- La3Y2Ag3 (Immm): r2SCAN meta-GGA B0 49 GPa